{"formula": "GaP (gallium phosphide)", "case": "B at an interstitial site, charge +1, defect conc. 1E20 cm-3, w/o free-carrier scattering", "xc": "r²SCAN + T-matrix and Boltzmann transport", "remark": "this method missed its lab check on dopants that give free carriers; the defect's scattering is probably a little low", "phonon thermal conductivity at 200 K [W/(m·K)]": 41.0, "phonon thermal conductivity at 400 K [W/(m·K)]": 23.4, "phonon thermal conductivity at 600 K [W/(m·K)]": 17.0}
{"formula": "Mo₃Al₈", "sg": "No. 12", "case": "Al vacancy paired with N at an interstitial site, V_Al on Wyckoff 4i with nearest neighbor Al at 2.65 Å, β = 101°", "xc": "r²SCAN", "relaxation volume in a 220-site supercell [Å3]": -0.4, "distance from the point-defect atom to the closest aluminum atom [Å]": 1.89, "offset of the N atom from the centre of the vacant lattice site [Å]": 2.16}
{"formula": "bare Mo(110)", "case": "Si atom (in C2H6NSi; bonded to N, and to 3 Mo of the surface) of reacted SiH3(NMe2) (split into C2H6NSi (on Mo) and 3 × H (on Mo)), coverage 0.89 per nm²", "xc": "PBEsol ΔSCF on r²SCAN+rVV10 geometries", "remark": "its lab check passed, but had no case like this; other products may be lower", "Si 2p3/2 binding energy (referenced to the Fermi level, calibrated to one measured line) [eV]": 99.27}
{"formula": "second transition state in the aqueous cleavage of the Si-N bond of Si(OSi(OH)3)(OH)2-NHSiH3 (a cluster model of nitride with silica on it) by HF with HCl", "case": "3 further explicit waters, etchant at 1 mol/L, its parts already together, associative path; at this point: Si-N breaks", "xc": "ωB97M-V/SMD//B3LYP-D4", "Si-N WBO (bond to leaving group)": 0.18, "q_IAO(central Si) [e]": 1.95, "q_IAO(leaving N) [e]": -0.98}
{"formula": "amorphous InGaO_x (In/Ga = 2/1)", "case": "O atom (bonded to 2 In and 1 Ga; to 2 In and 2 Ga without the defect; 3.07 Å from the defect) at interstitial H (charge -1; as a hydroxyl; nearest metals Ga at 2.4 Å, In at 2.5 Å, In at 2.7 Å, In at 2.7 Å and In at 2.8 Å)", "xc": "LAK on r²SCAN geometries", "remark": "such values missed their lab check; a learned potential made the glass; metals trap two of the electrons, and in HSE06 such forms are almost never as stable as charge +1", "C_Q (e²qQ/h) of ¹⁷O [MHz]": 3.75}
{"formula": "Ti-doped GaN (P63mc, 2.78% of Ga sites substituted, 1.2×10²¹ cm⁻³)", "case": "neutral dopant superlattice, lattice fixed at the undoped r2SCAN value, Cs site, without SOC", "xc": "LAK on r²SCAN geometries", "remark": "not checked against measurements; another form is close in energy, and other methods may prefer it; dopant states pin the Fermi level, so the carrier count is an estimate", "εF − εc [eV]": 0.275}
{"formula": "H interface diffusion at the Cu(111) ∥ Ru(0001) CSL interface", "case": "domain matching at 13:12 surface unit cells, 16.1° twist, Ru carrying strains of -2.7% and -2.7%", "xc": "RPBE", "remark": "the same calculation in r2SCAN missed its lab check; an idealized interface", "interstitial H migration energy along [-101] [eV]": 0.30, "interstitial H migration energy along [1-21] [eV]": 0.30}
{"formula": "monoclinic ZrO2", "sg": "P21/c", "case": "Ag on Zr's site, charge +2, spin 1/2, about C1 symmetry, nucleus: Zr with 7 O at 2.03 to 2.28 Å, 2.17 Å from the atom with the most spin", "xc": "HSE", "remark": "a lower, rearranged state exists", "⁹¹Zr nuclear quadrupole coupling constant (NQCC) [MHz]": -22.0, "EFG asymmetry (Vxx − Vyy)/Vzz": 0.48, "atomic spin population (Voronoi partitioning) [electrons]": -0.013, "s-orbital spin population in the atom's PAW sphere [electrons]": -0.002, "site-projected net spin of p character (PAW sphere) [electrons]": -0.001, "Nd↑ − Nd↓ in the atom's PAW sphere [electrons]": -0.009}
{"formula": "(1-102) surface of α-Al₂O₃ with 12.3 HF per nm² adsorbed on the clean surface", "case": "in-plane supercell area: 1.22 nm2", "xc": "rev-vdW-DF2//r²SCAN+rVV10", "remark": "a rebuilt layer, which a real surface needn't reach", "ΔE_vac vs. the unmodified surface (referenced to the potential deep in the slab) [eV]": 1.18}
{"formula": "NbC (niobium carbide)", "sg": "No. 225", "case": "substitutional Sn impurity at the C site, rich limits from the elemental reference phases or the onset of spontaneous vacancy formation, neglecting secondary compound phases", "xc": "r²SCAN", "remark": "not checked against measurements", "heat of solution of bulk tin at the Nb-rich limit [eV]": 7.29, "heat of solution of bulk tin at the C-rich limit [eV]": 7.35}
{"formula": "clean anatase-TiO₂(101) slab", "case": "surface Ti atom (bonded to 5 O, and to F of the adsorbate; 0.8 Å below the adsorbate-free surface's top heavy atom) beside reacted SiF4 (split into F3Si (on O and Ti) and F (on Ti)), coverage 0.86 × 10¹⁴ cm⁻²", "xc": "HSE06 ΔSCF on r²SCAN+rVV10 geometries", "remark": "its lab check passed, but had no case like this; other products may be lower; less sure for a transition metal in a compound", "ΔEB(Ti 2p3/2) relative to the substrate line [eV]": -0.13}
{"formula": "gaseous Pt(NH2)(acac)", "case": "name: (acetylacetonato)(amido)platinum", "xc": "binary-encounter-Bethe (BEB) theory on Hartree-Fock orbitals with an ωB97M-V threshold", "remark": "not checked against measurements", "total electron-impact ionization cross section at 8 eV [Å²]": 0.0171, "total electron-impact ionization cross section at 10 eV [Å²]": 0.459, "total electron-impact ionization cross section at 12 eV [Å²]": 1.33, "total electron-impact ionization cross section at 15 eV [Å²]": 3.23, "total electron-impact ionization cross section at 20 eV [Å²]": 7.47, "total electron-impact ionization cross section at 30 eV [Å²]": 14.3}
{"formula": "Al(C₂H₅) + H → Al + C₂H₆ (all species adsorbed on Al-terminated NiAl(100))", "xc": "rev-vdW-DF2", "remark": "this method missed its lab check", "E_act vs. separately adsorbed reactants [eV]": 1.77}
{"formula": "Ta(110) with 7.3×10¹⁴ cm⁻² F adsorbed on the terrace", "case": "etch step *TaOF + *F → TaOF2(g) (the Ta is an adatom, and takes F from the terrace), in-plane supercell area: 1.23 nm2", "xc": "RPBE//r²SCAN+rVV10", "remark": "not checked against measurements; the open-shell product is less sure", "reaction energy to the separated products [eV]": 3.15, "E_des(product) [eV]": 2.97}
{"formula": "amorphous InZnO_x (In/Zn = 1/2)", "case": "O atom (neighbours Zn at 1.94 Å (which has 4 O), Zn at 1.98 Å (4 O), Zn at 2.00 Å (4 O), In at 2.16 Å (6 O)), defect-free, melt-quenched sample 3, broadened by 1 eV, energy scale aligned to the experimental peak of ZnO", "xc": "LAK with a full core hole on r²SCAN geometries", "remark": "such values missed their lab check; a learned potential made the glass", "O K-edge absorption onset at a cross section of 0.25 Mb [eV]": 532.22, "absorption-weighted mean photon energy ⟨E⟩ at the O K edge from 528 to 548 eV [eV]": 538.69, "O K-edge XAS peak position (1st of 3 peaks) [eV]": 534.1, "O K-edge absorption peak energy (2nd of 3 peaks) [eV]": 537.5, "O K-edge XAS peak energy E_peak (3rd of 3) [eV]": 545.5}
{"formula": "InAs (indium arsenide)", "case": "substitutional Gd impurity at the In site, neutral, defect concentration 1 × 10²⁰ cm⁻³", "xc": "HSE06 (partly with r²SCAN force constants) + T-matrix and Boltzmann transport", "remark": "the same calculation in r2SCAN missed its lab check", "mean defect-induced phonon scattering rate at 0.5 THz [ns⁻¹]": 0.27, "mean defect-induced phonon scattering rate at 1 THz [ns⁻¹]": 12, "mean defect-induced phonon scattering rate at 1.5 THz [ns⁻¹]": 80, "mean defect-induced phonon scattering rate at 2 THz [ns⁻¹]": 30}
{"formula": "amorphous GaZnO_x (Ga/Zn = 1/2)", "case": "O atom (bonded to 2 Ga and 1 Zn; 2.76 Å from the defect) at interstitial H (charge -1; as a hydroxyl; nearest metals Zn at 2.4 Å, Ga at 2.6 Å, Zn at 2.6 Å, Ga at 2.6 Å and Zn at 3.0 Å)", "xc": "LAK on r²SCAN geometries", "remark": "such values missed their lab check; a learned potential made the glass; metals trap two of the electrons, and in HSE06 such forms are almost never as stable as charge +1", "C_Q (e²qQ/h) of ¹⁷O [MHz]": 5.36}
{"formula": "ZrN (zirconium nitride)", "sg": "No. 225", "case": "substitutional Ca impurity at the Zr site", "xc": "RPBE on r²SCAN geometries", "remark": "not checked against measurements", "dissolution energy of Ca with elemental bulk Ca and Zr as reference states [eV]": 0.96}
{"formula": "the reaction SiCl4* → SiCl3* + Cl* on Ru/Si-terminated CsCl-type RuSi(110) precovered with 12.3 O per nm²", "case": "0.97 nm² cell", "xc": "optB88-vdW//rev-vdW-DF2", "remark": "the same calculation in rev-vdW-DF2 missed its lab check on clean surfaces' barriers; the layer has a lower arrangement that the search missed; the surface itself rearranges; counts from the reactant's rearranged layer; the search may have missed a lower arrangement of the layer; may include a further rebuilding of the surface; only an estimate, as no saddle converged; DFT didn't follow the whole path; the clean surface's value is doubtful", "change in apparent activation energy relative to the clean surface, both measured from the gas phase [eV]": 1.29}
{"formula": "product complex of the gas-phase ligand exchange MoO2(acac)2 + AlCl3 → MoO2(acac)Cl + Al(acac)Cl2", "case": "singlet; acac: acetylacetonate", "xc": "PBE0-D3(BJ)//ωB97X-D3(BJ)", "remark": "not checked against measurements", "enthalpy at 298 K with respect to the infinitely separated reactants [kJ mol⁻¹]": -196.4}
{"formula": "bare W(110) slab", "case": "surface W atom (bonded to H and 10 W; level with the adsorbate-free surface's top heavy atom; one of 3 alike) beside the adsorbed product of the step Me* → CH2* + H* (earlier: Me is adsorbed alone), coverage 0.88 × 10¹⁴ cm⁻²", "xc": "r²SCAN on r²SCAN+rVV10 geometries", "remark": "the product may have lower forms", "atoms-in-molecules (AIM) charge on W in the ground state [e]": 0.09, "Bader charge of W with the core hole (hole charge included) [e]": -0.49, "range of initial-state W 4f7/2 core-level shifts among like atoms (max − min) [eV]": 0.09}
{"formula": "Ge(111), with one H on each top Ge atom", "case": "etch step (*Ge)2GeF2 + H2O(g) → (*Ge)GeF2(OH) + *GeH (H2O breaking the Ge-Ge back bond; once the site has reacted with 1 HF), 1.25 nm² cell", "xc": "HSE06-D3(BJ)//r²SCAN+rVV10 with a ωB97M-V cluster correction", "remark": "not checked against measurements", "initial-state adsorption energy Ead (negative for binding) [eV]": -0.33, "energy change on forming the product from the separated reactants [eV]": 0.15}
{"formula": "NbOI₂-structured monolayer NbOCl₂", "case": "at +4% strain along the halogen-bridged axis with the other axis held, in a form with no polar shift, on the polar form's lattice", "xc": "GGA-PBEsol", "remark": "not checked against measurements", "ΔE relative to the polar phase [meV per 8-atom cell]": 29.46}
{"formula": "clean Si(111)-2×2 with adatoms", "case": "reaction PH2C(CH3)3(g) → PHC(CH3)3* + H* (dissociative adsorption; PHC(CH3)3 goes to the Si rest atom and H to the Si adatom) at an adatom and the nearest rest atom (bare Si and bare Si), 1.54 nm² cell", "xc": "RPBE//r²SCAN+rVV10", "remark": "not checked against measurements; the path was followed in a higher electronic state; the surface has already gained unpaired spins", "pre-reaction adsorption energy, negative when bound [eV]": -0.15}
{"formula": "bare MgO(100)", "case": "band of the rock of CH3 bonded to N (the 2nd highest in wavenumber of 3 such; one mode per cell) at the reacting site after the step SiMe3(NMe2) → SiMe3* + NMe2*, 1.4 nm² cell", "xc": "HSE06-D3(BJ)", "remark": "such values missed their lab check in r2SCAN+rVV10; the product may have lower forms", "harmonic vibrational wavenumber ν̃ [cm⁻¹]": 1141}
{"formula": "Pt (platinum)", "sg": "No. 225", "case": "Be on Pt's site at the top of the slip by 1/6[11-2] on (111)", "xc": "PBEsol on r²SCAN geometries", "remark": "not checked against measurements", "E_seg at the site nearest the fault plane, negative for binding [eV]": 0.099, "minimum segregation energy among sites near the fault, negative if attractive [eV]": -0.030}
{"formula": "Al₃YN₄", "sg": "No. 8", "case": "substitutional vanadium impurity at the Al site, alloy with ordered site occupancy, 2a crystallographic site with 4 adjacent nitrogen atoms, 1.95 Å away on average", "xc": "G0W0@r²SCAN + r²SCAN relaxation energies", "remark": "less sure for a partly filled d or f shell; the host's gap may be too narrow; not converged with the cell's size; not checked against measurements", "double donor level (+2/+1) above Ev [eV]": 1.63}
{"formula": "SiH3(NMe2) adsorbed on bare amorphous HfO2", "case": "coverage 0.84 per nm², intact", "xc": "HSE06-D3//r²SCAN+rVV10", "remark": "not checked against measurements; one small patch, and a learned potential made the glass", "adsorption energy (negative if bound) [eV]": -2.25}
{"formula": "a-InGaZnO (In:Ga:Zn = 1:2:1)", "case": "H atom (of a hydroxyl; nearest O at 0.973 and 2.03 Å; its O has Ga at 1.87 Å (which has 4 O), Zn at 2.28 Å (3 O), In at 2.41 Å (6 O)) at interstitial H (charge -1; as a hydroxyl; nearest metals Zn at 2.2 Å, Ga at 2.2 Å, In at 2.7 Å, Zn at 2.8 Å and Ga at 3.1 Å)", "xc": "HSE06 on r²SCAN geometries", "remark": "such values missed their lab check, which had only other elements; a learned potential made the glass; metals trap two of the electrons, and in HSE06 such forms are almost never as stable as charge +1", "²H C_Q [MHz]": 0.277, "electric-field-gradient (EFG) asymmetry η": 0.04}
{"formula": "a-InGaZnO (In:Ga:Zn = 5:1:6)", "case": "O atom (bonded to 3 In; 2.91 Å from the defect) at an O vacancy holding one H (charge -1; as H on metal; the missing O was bonded to 3 In and 1 Ga; nearest metals In at 2.2 Å, In at 2.6 Å, Ga at 2.7 Å, In at 2.8 Å and In at 3.3 Å)", "xc": "r²SCAN", "remark": "not checked against measurements; a learned potential made the glass; it may ionize in a larger cell; metals trap two of the electrons, and in HSE06 such forms are almost never as stable as charge +1; without the cell's charged background, about 0.2 eV higher per unit of positive charge; with the core hole its sign may differ", "initial-state ΔBE(O 1s) vs. the O mean in the defect-free film [eV]": -0.73, "initial-state O 1s core-level binding energy shift relative to the same atom in the defect-free structure [eV]": -0.12}
{"formula": "diamond (carbon)", "case": "substitutional S dopant paired with a substitutional S dopant, Cs-symmetric defect, net charge -1", "xc": "r²SCAN", "average distance between the defect S atom and 2 neighboring C atoms [Å]": 1.651, "total spin magnetic moment [μB]": 1}
{"formula": "CH adlayer on Al-terminated D0₂₃ ZrAl₃(110)", "case": "periodic surface cell of 1.47 square nanometres", "xc": "rev-vdW-DF2", "remark": "not checked against measurements; lies above a mixture of thinner and denser layers in rev-vdW-DF2", "adlayer formation energy per adsorbate at 2.0/nm², with gaseous CH₄ and H₂ as reference states [eV]": 1.32}